Calculated properties

When the reaction SiH2* → Si* + H2(g) (elimination from an adsorbed fragment; the group's H leaves with one of its own H atoms) bridging neighbouring atoms of two dimers in one row (Si and Si) on clean Si(001)-(2×1) apart from the reaction site (A = 2.36 nm² per surface cell) is calculated with transition-state theory on r2SCAN+rVV10 (remark: not checked against measurements; the reference surface relaxed to a lower form), the log10 k (k in s⁻¹) at 400 °C is -0.5, the log10 k (k in s⁻¹) at 600 °C is 2.8, the log10 k (k in s⁻¹) at 800 °C is 4.8 and the log10 k (k in s⁻¹) at 1000 °C is 6.3.

We ran transition-state theory on rev-vdW-DF2//r2SCAN+rVV10 on the reaction Si2H6(g) → SiH3* + SiH3* (dissociative adsorption) at the two atoms of one dimer (bare Si and bare Si) on H-passivated Si(001)-2×1, except at the reaction site, with a single subsurface Ga atom just below that site (A = 2.36 nm² per surface cell) (remark: r2SCAN+rVV10 missed its lab check on barriers) and found that its log10 of the rate constant in s⁻¹ from the adsorbed state at 800 °C is 10.5 and its log10 of the rate constant in s⁻¹ from the adsorbed state at 1000 °C is 10.9.

We ran transition-state theory on HSE06-D3(BJ)//r2SCAN+rVV10 on the reaction N-HfCl(NH2)2* + NH3 → N-Hf(NH2)3* + HCl (co-reactant's ligand exchange; following N-H* + HfCl4 → N-HfCl3* + HCl and then N-HfCl3* + NH3 → N-HfCl2(NH2)* + HCl and then N-HfCl2(NH2)* + NH3 → N-HfCl(NH2)2* + HCl; the grafted Hf is bonded to one N and three NH2 of the surface) on β-Si3N4(0001) with 6.0 NH2 and 6.0 NH per nm² (1.50 nm² cell) (remark: r2SCAN+rVV10 missed its lab check on barriers; the products lie above the transition state) and found that its log10 of the rate constant in s⁻¹ from the adsorbed state at 300 °C is 3.8 and its log10 of the rate constant in s⁻¹ from the adsorbed state at 400 °C is 5.0.

When the reaction GeH3* → GeH* + H2(g) (elimination from an adsorbed fragment; the group's H leaves with one of its own H atoms) at the two atoms of one dimer (Ge-GeH3 and Ge-H) on otherwise H-terminated Si(001)-(2×1) (A = 2.36 nm² per surface cell) is calculated with transition-state theory on r2SCAN+rVV10 (remark: not checked against measurements; a lower path may exist), the log10 k (k in s⁻¹) at 400 °C is 0.2, the log10 k (k in s⁻¹) at 600 °C is 3.2, the log10 k (k in s⁻¹) at 800 °C is 5.1 and the log10 k (k in s⁻¹) at 1000 °C is 6.5.

When the reaction H* + H* → H2(g) (recombinative desorption) at neighbouring atoms of two dimers in one row (Si-H and Si-H) on otherwise clean Si<sub>0.75</sub>Ge<sub>0.25</sub>(001) in its 2×1 reconstruction (A = 2.41 nm² per surface cell) is calculated with transition-state theory on rev-vdW-DF2//r2SCAN+rVV10 (remark: r2SCAN+rVV10 missed its lab check on barriers; one random arrangement of the alloy), the log10 k (k in s⁻¹) at 400 °C is 0.5, the log10 k (k in s⁻¹) at 600 °C is 3.4, the log10 k (k in s⁻¹) at 800 °C is 5.3 and the log10 k (k in s⁻¹) at 1000 °C is 6.6.

We ran transition-state theory on rev-vdW-DF2//r2SCAN+rVV10 on the reaction NH3(g) → NH2* + H* (dissociative adsorption; NH2 goes to the Ga atom and H to the N atom) at two bonded surface atoms (bare Ga and bare N) on clean GaN(10-10) (ε<sub>∥</sub> = +3.0%) (A = 1.40 nm² per surface cell) (remark: r2SCAN+rVV10 missed its lab check on barriers) and found that its log10 of the rate constant in s⁻¹ from the adsorbed state at 700 °C is 9.9, its log10 of the rate constant in s⁻¹ from the adsorbed state at 900 °C is 10.4 and its log10 of the rate constant in s⁻¹ from the adsorbed state at 1100 °C is 10.9.

When the reaction C (second layer) + Ge (top layer) → C (top layer) + Ge (second layer) (direct exchange between the top two layers; the two bonded atoms swap places directly, with no adatom or vacancy to help) on hydrogen-covered germanium (001) 2×1 surface (A = 2.56 nm² per surface cell) is calculated with transition-state theory on r2SCAN+rVV10 (remark: not checked against measurements; a structure isn't fully relaxed; the path was followed in a higher electronic state), the log10 k (k in s⁻¹) at 300 °C is -9.5, the log10 k (k in s⁻¹) at 400 °C is -6.0 and the log10 k (k in s⁻¹) at 500 °C is -3.5.

When the reaction O-H* + O-MoF5* → (O)2MoF4* + HF (later ligand exchange; following O-H* + MoF6 → O-MoF5* + HF; the grafted Mo is bonded to one O and one OH of the surface) on amorphous InGaZnO<sub>4</sub> with 6.9 OH groups per square nanometer (A = 1.16 nm² per surface cell) is calculated with transition-state theory on HSE06-D3(BJ)//r2SCAN+rVV10 (remark: r2SCAN+rVV10 missed its lab check on barriers; one patch of a glass that a learned potential made), the log10 k (k in s⁻¹) at 100 °C is 1.5, the log10 k (k in s⁻¹) at 200 °C is 4.0, the log10 k (k in s⁻¹) at 300 °C is 5.6 and the log10 k (k in s⁻¹) at 400 °C is 6.7.

When the reaction O-H* + O-Hf(NEtMe)3* → (O)2Hf(NEtMe)2* + HNEtMe (later ligand exchange; following O-H* + Hf(NEtMe)4 → O-Hf(NEtMe)3* + HNEtMe; the grafted Hf is bonded to one O and one OH of the surface) on hydroxylated hexagonal La2O3(0001), with 10.0 OH per nm² (1.20 nm² cell) is calculated with transition-state theory on RPBE//r2SCAN+rVV10 (remark: r2SCAN+rVV10 missed its lab check on barriers), the log10 k (k in s⁻¹) at 100 °C is 7.7, the log10 k (k in s⁻¹) at 200 °C is 8.8, the log10 k (k in s⁻¹) at 300 °C is 9.5 and the log10 k (k in s⁻¹) at 400 °C is 10.0.

We ran transition-state theory on RPBE//r2SCAN+rVV10 on the reaction H* + H* → H2(g) (recombinative desorption) at neighbouring atoms of two dimers in one row (Si-H and Si-H) on H-covered Si(001)-2×1, with one C atom in the nearest like top site that isn't bonded to the site (2.36 nm² cell) (remark: r2SCAN+rVV10 missed its lab check on barriers) and found that its log10 k (k in s⁻¹) at 400 °C is -1.8, its log10 k (k in s⁻¹) at 600 °C is 1.9, its log10 k (k in s⁻¹) at 800 °C is 4.1 and its log10 k (k in s⁻¹) at 1000 °C is 5.7.

When the ligand transfer F* + SiHCl(CH3)2 → Cl* + SiHF(CH3)2, which hands Cl to a top Al atom (originally bonded to 3 O and 3 F) on fluorinated α-Al2O3(0001), with 15.3 F per nm² (1.37 nm² cell) is calculated with transition-state theory on rev-vdW-DF2//r2SCAN+rVV10 (remark: r2SCAN+rVV10 missed its lab check on barriers; a surface atom is also pulled from its site), the log10 of the rate constant (s⁻¹) from the adsorbed state at 150 °C is -19.7, the log10 of the rate constant (s⁻¹) from the adsorbed state at 250 °C is -13.5 and the log10 of the rate constant (s⁻¹) from the adsorbed state at 350 °C is -9.2.

We ran transition-state theory on ωB97M-V//r2SCAN+rVV10 on the reaction O-WF5* + BEt3 → O-WEtF4* + BEt2F (ligand swap with a co-reactant; following O-H* + WF6 → O-WF5* + HF; the grafted W is bonded to one O of the surface) on α-cristobalite SiO<sub>2</sub>(101) with 4.9 Q3 silanols (single Si-OH) per nm² (A = 1.63 nm² per surface cell) (remark: not checked against measurements) and found that its log10 of the rate constant in s⁻¹ from the adsorbed state at 100 °C is -7.0, its log10 of the rate constant in s⁻¹ from the adsorbed state at 200 °C is -3.2, its log10 of the rate constant in s⁻¹ from the adsorbed state at 300 °C is -0.7 and its log10 of the rate constant in s⁻¹ from the adsorbed state at 400 °C is 1.0.

We ran transition-state theory on r2SCAN+rVV10 on the reaction SiH2* → SiH* + H* (decomposition of an adsorbed fragment; the group's H moves to a surface Ge atom that is two bonds from its site) bridging the two atoms of one dimer (Ge and Ge) on clean Ge(001)-(2×1) apart from the reaction site (A = 2.56 nm² per surface cell) (remark: this method missed its lab check on barriers) and found that its log10 k (k in s⁻¹) at 300 °C is 1.7, its log10 k (k in s⁻¹) at 400 °C is 3.4 and its log10 k (k in s⁻¹) at 500 °C is 4.7.

When the etch step SOCl2(g) → Cl (on 1 Hf) + SOCl (on 1 Hf and 1 O) (SOCl2 breaking its S-Cl bond) on bare amorphous HfO2 (1.19 nm² cell) is calculated with transition-state theory on HSE06-D3(BJ)//r2SCAN+rVV10 (remark: not checked against measurements; one patch of a glass that a learned potential made), the log10 of the rate constant (s⁻¹) from the adsorbed state at 25 °C is 5.5, the log10 of the rate constant (s⁻¹) from the adsorbed state at 250 °C is 8.3 and the log10 of the rate constant (s⁻¹) from the adsorbed state at 600 °C is 9.8.

When the ligand transfer F* + SiCl(CH3)3 → Cl* + SiF(CH3)3, which hands Cl to a top Zr atom (originally bonded to 6 F) on β-ZrF<sub>4</sub> (100) facet (surface area of 1.54 nm² per cell) is calculated with transition-state theory on r2SCAN+rVV10 (remark: this method missed its lab check on barriers; a lower path may exist), the log10 of the rate constant (s⁻¹) from the adsorbed state at 150 °C is 0.8, the log10 of the rate constant (s⁻¹) from the adsorbed state at 250 °C is 3.0 and the log10 of the rate constant (s⁻¹) from the adsorbed state at 350 °C is 4.6.

We ran transition-state theory on r2SCAN+rVV10 on the reaction SiHCl3(g) → SiHCl2* + Cl* (dissociative adsorption) at the two atoms of one dimer (bare Si and bare Si) on Si(001)-(2×1) with spectator H adatoms and a single As atom in the closest equivalent top-layer site without a direct bond to the reaction site (As with no H attached, in-plane cell area 2.36 nm2) (remark: this method missed its lab check on barriers) and found that its log10 of the rate constant in s⁻¹ from the adsorbed state at 800 °C is 10.9 and its log10 of the rate constant in s⁻¹ from the adsorbed state at 1000 °C is 11.1.